Calculated properties

Within HSE06 ΔSCF, an O atom (bonded to 4 Hf at 2.01 to 2.80 Å; 2.6 Å into the amorphous HfO2 from the interface) in a stack of a-HfO2 on a-InGaZn4O7 (remark: atoms' shifts narrowly missed their lab check; one small model of the interface; includes this model's interface dipole) is found to have a core-level O 1s binding-energy shift (relative to the mean line inside the amorphous InGaZn4O7) of -0.85 eV. An O atom (bonded to 3 Hf at 2.05 to 2.26 Å; 4.9 Å into the amorphous HfO2 from the SiO2/HfO2 interface nearest the channel's lower face) in a stack of HfO2/SiO2 on Si(001) (model 2) was studied in HSE06 ΔSCF (remark: atoms' shifts narrowly missed their lab check; one small model of the interface; includes this model's interface dipole), where its core-level O 1s binding-energy shift (relative to the mean line inside the amorphous SiO2 on the channel's upper face) equals -2.01 eV.